First-principles data

1. TaNb₃N₄ (C2), 38% unlike-species pairs, C2 ordering: PBE (remark: doubtful: it includes the strain energy of another functional's geometry) ΔE relative to the C2 ordered structure (50% unlike pairs) 0.256 meV/atom
2. In₃PAs₂ (C2), 56% unlike-species pairs, C2 ordering: GFN1-xTB (tight binding) ΔE relative to the C2 ordered structure (50% unlike pairs) -0.941 meV/atom
3. Mg₂Cd₂ZnHgTe₆ (P1): PBE0 (remark: doubtful: it includes the strain energy of another functional's geometry) ΔE relative to the C2 ordered structure (50% unlike pairs) -0.012 meV/atom